First-principles data

MACE-MPA-0 (machine-learned potential) run on AlB2-type ScB2 in P6/mmm, -1.5% uniaxial strain along [1-100], other dimensions held (remark: without LO-TO splitting) finished: highest-frequency Γ mode without LO–TO splitting = 770 1/cm